Simulation summary

a single Ta adatom on Cu(111) under 1.5% of biaxial compression by r2SCAN+rVV10 -> shortest adatom–Cu bond length at the global-minimum site 2.38 Å, height above the topmost atom of the clean surface at the most stable adsorption site 1.82 Å, Bader charge in the most favourable adsorption site 0.68 e, size of the adatom's Hirshfeld spin moment at its lowest-energy binding site 1.81 μB